Calculated properties

We ran r2SCAN+rVV10 on a top Hf atom (originally bonded to 6 F; already out on the surface, 6.3 Å from its lattice site) carrying 1 Me2amd (the surface has 1 F fewer; Me2amd = N,N'-dimethylacetamidinate) on fluorinated m-HfO₂(1̄11) with 18.3 F/nm² (in a rebuilt form of the surface, 1.31 nm² cell) (remark: the surface has many rebuilt forms, and lower ones may exist; the surface is metastable, as it has a lower form) and found that its atoms-in-molecules (AIM) Bader charge of Hf is 2.75 e, its sum of the Bader charges of the ligands is -0.42 e, its outward shift of the Hf atom is -0.64 angstrom, its length of the shortest bond between Hf and a surface atom is 2.14 angstrom and its number of unbroken bonds between the Hf atom and the surface is 4.